PBEsol predicts that a (101) film of MnFe2Al3 (roughly 8 Å in thickness, corresponding to a {310} face of the cubic parent) (remark: doubtful) has a spin polarisation near the Fermi level of -46.14 %.
PBEsol predicts that a (110) slab of tetragonal Fe3CoPtNi [P4mm] (7.5 Å thick layer) (remark: doubtful) has a spin polarisation near the Fermi level of -69.10 %.
rVV10 predicts that orthorhombic Nb2WVS8 [Pmm2] (remark: doubtful) has a spin polarisation near the Fermi level of -15.65 %.
optB86b-vdW predicts that tin on the aluminum site (Sn_Al) (site 2 of 2) in tetragonal VFe4Al3 [P4/mmm] (substituted fraction x = 1/12) (remark: doubtful: the average over energy may be far from the value at the Fermi level itself, and can even change the other way) has a spin polarisation near the Fermi level of -37.53 %.
SOGGA gives the (110) surface of Co3Zn [P4/mmm] (5.3 Å film) (remark: doubtful) a spin polarisation near the Fermi level of -74.30 %.
r²SCAN gives a (100) slab of tetragonal Co3Ni [I4/mmm] (3.5 Å thick layer) (remark: doubtful) a spin polarisation near the Fermi level of -75.52 %.
vdW-DF-C09 gives a (110) film of Co2AlSi (about 8 Å thick, orientation given in the ordered crystal's axes, with indium in place of the outermost aluminum) (remark: doubtful: the smearing may have much effect on the result) a spin polarisation near the Fermi level of -6.39 % and a maximum local spin moment of 0.210 μ_B.
PBEsol predicts that rhombohedral LaY2Fe9 [R-3m] has a spin polarisation near the Fermi level of -21.04 % and a maximum local spin moment of 2.191 μ_B.
HSE06 predicts that rhenium on the ruthenium site (Re_Ru) in pyrochlore Ca2Ru2O7 (substituted fraction x = 1/8) has a spin polarisation near the Fermi level of 20.21 % and a maximum local spin moment of 1.757 μ_B.
r2SCAN+rVV10 gives a neutral Au vacancy (site 2 of 5) in MnAu12Ag3 [P4/mmm] (32-atom cell) a spin polarisation near the Fermi level of -6.62 %, a net μ_spin per cell of 9.282 μ_B and a maximum local spin moment of 4.475 μ_B.
r²SCAN predicts that a neutral cobalt vacancy defect (Vac_Co) in tetragonal Mn2CoSi [I4/mmm] (32-atom host supercell) has a spin polarisation near the Fermi level of -3.99 % and a maximum local spin moment of 3.095 μ_B.
PBEsol predicts that manganese on the copper site (Mn_Cu) in cubic AgCuAl6 [Fm-3m] (substituted fraction x = 1/4) (remark: doubtful) has a spin polarisation near the Fermi level of -3.10 %.
PBEsol gives Ni substituting for Pd in HfCoPdIn [F-43m] (1 in 8) (remark: doubtful: the average over energy may be far from the value at the Fermi level itself, and can even change the other way) a spin polarisation near the Fermi level of -8.53 %.
HSE06 predicts that a (010) film of IrRhAl4 (about 7 Å thick, orientation given in the ordered crystal's axes, with cobalt in place of the outermost aluminum) (remark: doubtful) has a spin polarisation near the Fermi level of 10.13 %.
r²SCAN predicts that niobium on the iron site (Nb_Fe) in full-Heusler Co2FeSi (substituted fraction x = 1/8) (remark: doubtful) has a spin polarisation near the Fermi level of 33.09 %.
r²SCAN gives a (110) slab of cubic MgMnAu2 [Fm-3m] (9.0 Å thick layer) a spin polarisation near the Fermi level of -18.53 % and a maximum local spin moment of 4.466 μ_B.
PBEsol predicts that cubic Ba2MgIrO6 [Fm-3m] (remark: not the ground state) has a spin polarisation near the Fermi level of 23.12 % and a maximum local spin moment of 0.940 μ_B.
r²SCAN gives tetragonal Sc3RhCo2 [P4/mmm] a spin polarisation near the Fermi level of 19.92 % and a maximum local spin moment of 1.124 μ_B.
HSE06 predicts that a neutral oxygen interstitial (O_i) in cubic Fr2CuF6 [Fm-3m] (36-atom host supercell) has a spin polarisation near the Fermi level of 100 %, a net μ_spin per cell of 2 μ_B and a maximum local spin moment of 2.373 μ_B.
PBEsol predicts that a (001) film of NiPt (~8 Å thick, outermost Ni replaced by Ru) has a spin polarisation near the Fermi level of 0.97 % and a maximum local spin moment of 0.641 μ_B.
r²SCAN gives a (001) film of Co2Ni (roughly 10 Å in thickness, corresponding to a {100} face of the cubic parent) (remark: doubtful) a spin polarisation near the Fermi level of -66.77 %.
PBEsol predicts that a (11-20) slab of trigonal AgMnSe2 [P-3m1] (3.8 Å thick layer) has a spin polarisation near the Fermi level of 99.15 % and a maximum local spin moment of 3.662 μ_B.
r²SCAN gives a substitutional silver dopant (Ag_Mn) (site 4 of 4) in cubic Mn [I-43m] (substituted fraction x = 1/29) (remark: doubtful) a spin polarisation near the Fermi level of -9.67 % and a maximum local spin moment of 4.012 μ_B.
PBEsol predicts that a (001) film of Ir2O2F3 (about 11 Å thick, orientation given in the ordered crystal's axes, with chlorine in place of the outermost fluorine) has a spin polarisation near the Fermi level of 4.85 % and a maximum local spin moment of 0.457 μ_B.
PBEsol gives a (100) slab of tetragonal HoCuAs2 [P4/nmm] (3.9 Å thick layer) a spin polarisation near the Fermi level of -60.17 % and a maximum local spin moment of 3.527 μ_B.
HSE06 predicts that the (100) surface of Mn4GaAl [Cmmm] (7.8 Å film) (remark: doubtful) has a spin polarisation near the Fermi level of -6.35 %.
PBEsol gives a neutral Mn vacancy in MnRuFeAl [R3m] (32-atom cell) a spin polarisation near the Fermi level of -26.96 %, a net μ_spin per cell of 1.938 μ_B and a maximum local spin moment of 2.448 μ_B.
HSE06 gives a (001) film of MnNi2 (approximately 11 Å thick, {100} in cubic notation, with cobalt replacing the outermost manganese) a spin polarisation near the Fermi level of 1.60 % and a maximum local spin moment of 3.879 μ_B.
mBEEF predicts that chromium on the cobalt site (Cr_Co) in hexagonal Co3Si [P63/mmc] (substituted fraction x = 1/18) has a spin polarisation near the Fermi level of -39.24 %, a net μ_spin per cell of 24.14 μ_B and a maximum local spin moment of 2.393 μ_B.
HSE12 gives the (110) surface of Hf2FeCu [P4/mmm] (6.6 Å film) a spin polarisation near the Fermi level of -11.52 % and a maximum local spin moment of 2.425 μ_B.
LDA predicts that Ni3In [P63/mmc] (remark: doubtful: the average over energy may be far from the value at the Fermi level itself, and can even change the other way) has a spin polarisation near the Fermi level of -15.53 %.
PBEsol predicts that the (100) surface of Fe4Pt3Pd2 [C2/m] (8.0 Å film) (remark: doubtful) has a spin polarisation near the Fermi level of -66.59 %.